## 4H-SiC (P63mc), C on Si's site next to P on Si's site, 4H polytype, charge +1, C1 symmetry
RPBE at r2SCAN's lattice results
mean separation of the defect's carbon atom from 4 neighbouring carbon atoms: 1.672 angstrom
mean separation of the defect's phosphorus atom from 4 neighbouring carbon atoms: 1.840 angstrom